DFT results

formula; space group; system; method; result
4H-SiC; -; vanadium substitutional on Si neighboring a F substitutional on C, 4H host, Si-sublattice h site and C-sublattice k site, -1 charge state, spin-3/2, near-Cs symmetry; PBEsol on HSE06 geometries; "summed spin population Σρ(C) 0.31 electrons; summed spin population Σρ(F) 0.08 electrons; summed spin population Σρ(Si) 0.58 electrons; summed spin population Σρ(V) 2.03 electrons"
beta-Ga₂O₃; C2/m; Fe substitutional on Ga neighboring a C substitutional on O, charge +3, spin 2, on the Ga site with 6 O at a mean 2.00 Å and the O site with 3 Ga at a mean 1.87 Å, about Cs symmetry; r2SCAN on HSE06 geometries; "summed spin population Σρ(C) -0.01 electrons; summed spin population Σρ(Fe) 3.58 electrons; summed spin population Σρ(Ga) 0.05 electrons; summed spin population Σρ(O) 0.38 electrons"